Computed values

Crystal & Symmetry & System & Functional & Remark & Result \\
\hline
YF3(010) & - & reaction Y* + 3 F* + 2 PMe3(g) → Y vacancy + YF3(PMe3)2(g) at a top Y atom (originally bonded to 8 F), 1.66 nm² cell & rev-vdW-DF2//r2SCAN+rVV10 & not checked against measurements & ΔE$_{rxn}$ per atom removed (overall reaction) 3.66 eV \\
polar o-phase (Pca21) HfO$_2$ (111) film with 6 layers of metal ions and vacuum on both sides & - & polar c axis, 1×2 cell, 2 OH⁻ on the P+ face and 2 H⁺ on the P− face, 2 La_Hf + 1 V_O per 90 Å² cell, La in the outermost cation layer of the P− face & PBEsol on r2SCAN+rVV10 geometries & the same calculation in r2SCAN+rVV10 missed its lab check; includes a lasting rearrangement of the host & segregation energy, E(La at site) − E(La at slab centre) -1.629 eV per La \\
β-Ga$_2$O$_3$ & C2/m, #12 & Be substitutional on Ga paired with a Be substitutional on Ga, charge -1, spin 1/2, on the Ga site with 4 O at a mean 1.84 Å and the Ga site with 4 O at a mean 1.84 Å, about Cs symmetry, nucleus: O with 1 Be at 1.64 Å and 2 Ga at 1.90 to 1.93 Å, 2.7 Å from the atom with the most spin, mean of 2 alike & r2SCAN on HSE06 geometries & - & ¹⁷O quadrupolar coupling constant C$_Q$ 4.55 MHz; integrated spin magnetization in the atom's Voronoi volume 0.029 electrons \\
4H-SiC & - & Be substitutional on Si paired with a S substitutional on C, 4H polytype, charge +1, spin 1/2, on the hexagonal site of Si and the quasi-cubic site of C, about C1 symmetry, nucleus: Si with 4 C at 1.87 to 1.90 Å, 1.87 Å from the atom with the most spin & r2SCAN on HSE06 geometries & - & integrated spin magnetization in the atom's Voronoi volume 0.004 electrons \\
diamond cubic Si & Fd-3m & Se on Si's site next to interstitial Ni, charge +2, atom: Ni with 5 Si at 2.31 to 2.42 Å and 1 Se at 2.33 Å, part of the defect & PBEsol ΔSCF on r2SCAN geometries & such values missed their lab check, which had only other elements; one k-point can split like atoms by about 0.3 eV; less sure, as charge may have moved towards the hole & Ni 2p core-level binding energy shift relative to interstitial Ni in charge state 0 0.74 eV \\
CH$_2$OH adsorbate on the Ru(10$\bar{1}$5) slab with a pre-existing adlayer of 1.8 Cp rings/nm² & - & 1.69 nm² of surface per periodic cell & RPBE//rev-vdW-DF2 & the same calculation in rev-vdW-DF2 missed its lab check on clean surfaces; the clean surface's cell may differ in width & E$_{ads}$ − E$_{ads}$(clean surface), positive if weaker 0.33 eV \\
product complex of the gas-phase ligand exchange Sc(MeCp)3 + Al(CH3)3 → Sc(MeCp)2(CH3) + Al(MeCp)(CH3)2 & - & spin multiplicity 1 & r2SCAN-D4//ωB97X-D3(BJ) & not checked against measurements & H − H(separated reactants) at 298 K -69.2 kJ/mol \\
amorphous In-Ga-O with In:Ga = 1:2 & - & O atom (bonded to 3 Ga; 2.91 Å from the defect) at an O vacancy with two H 3.5 and 4.1 Å away (charge 0; as two H on metals; the missing O was bonded to 1 In and 2 Ga; the metals nearest to the vacant site are Ga at 2.0 Å, In at 2.0 Å, Ga at 2.3 Å, In at 3.0 Å and In at 3.5 Å) & HSE06 on r2SCAN geometries & such values missed their lab check; a learned potential made the glass & ¹⁷O quadrupole coupling constant (C_Q) 6.15 MHz \\
gaseous SOI2 & - & name: diiodooxosulfur & binary-encounter-Bethe (BEB) theory on G0W0 levels//ωB97X-D3(BJ) & not checked against measurements & total ionisation cross section σ$_{ion}$ for 10 eV electrons 0.0662 Å²; total ionisation cross section σ$_{ion}$ for 12 eV electrons 1.43 Å²; total ionisation cross section σ$_{ion}$ for 15 eV electrons 3.94 Å²; total ionisation cross section σ$_{ion}$ for 20 eV electrons 7.58 Å²; total ionisation cross section σ$_{ion}$ for 30 eV electrons 12.1 Å²; total ionisation cross section σ$_{ion}$ for 50 eV electrons 15.1 Å² \\
ordered Hf$_{0.5}$Zr$_{0.5}$O$_2$ & Pc, #7 & C substitutional on O, O site, 2 Hf + 2 Zr neighbours at a mean 2.19 Å, net moment 0 μB at charge +2 and 1 μB at charge +1, metastable form at charge +1 & HISS & it has rearranged away from the named sites; one charge is never the lowest (negative U); such values missed their lab check & vertical optical emission energy, conduction band to defect, charge +2 before capture 0.31 eV; vertical defect-to-conduction-band transition energy, initial charge +1 2.60 eV \\
glassy GeS$_2$ & - & reaction Ge-S + HCl → Ge-Cl + H-S of one molecule with one Ge-S bond, one site chosen for a low-lying TS, d(Ge–S) = 2.34 Å, ∠Ge–S–Ge = 83°, 2 S on the attacked Ge, 2 Ge on the leaving S & PBE0-D3(BJ) on r2SCAN+rVV10 geometries & a learned potential made the glass & computed E$_{LUMO}$ − E$_{HOMO}$ at Γ for the starting cell without the molecule 3.29 eV; computed band gap E$_g$ of the simulation cell (Γ point, pre-reactive complex) 3.23 eV; computed electronic gap of the cell at k = 0 in the transition state (TS) 3.21 eV; computed cell bandgap at the Γ point after the reaction 3.40 eV \\
SiH3SiH2SiH2 adsorbed on Ni/Si-terminated NiSi(111) precovered with 8.6 CO per nm² & - & 1.16 nm² cell & rev-vdW-DF2 & the surface itself rearranges; the layer rearranges into a higher form than its reference, and a lower one may exist & total net Bader charge summed over the adsorbate atoms 0.22 e; Δφ on adsorption -0.28 eV; maximum harmonic vibrational wavenumber of the adsorbate 2181 cm^-1 \\